- (101) surface of α-cristobalite SiO2 with a single-silanol density of 4.9 nm⁻², Cl atom (in Cl3HfMgO; bonded to Hf) of the adsorbed product of the step Mg-O-H* + HfCl4 → Mg-O-HfCl3* + HCl (earlier: MgCp2 binds at O-H and loses Cp as CpH, then H2O replaces the grafted group's Cp with OH, releasing CpH), adsorbed at a surface density of 0.61 × 10¹⁴ per cm²: r2SCAN+rVV10 (remark: the product may have lower forms) r(Cl-Hf) 2.33 angstrom, height z (z = 0 at the top heavy atom of the adsorbate-free surface) 5.0 angstrom
- HfO2(-111) (monoclinic, clean surface), Cl atom (bonded to Hf, and to 2 Hf of the surface) of intact adsorbed HfCl4, adsorbed at a surface density of 0.76 × 10¹⁴ per cm²: r2SCAN+rVV10 (remark: partly dissociated, with a bond stretched by over 18%) r(Cl-Hf) 2.75 angstrom, shortest adsorbate–surface Cl–Hf distance 2.91 angstrom, d_max(Cl–Hf_surf) 3.04 angstrom, height z (z = 0 at the top heavy atom of the adsorbate-free surface) 1.1 angstrom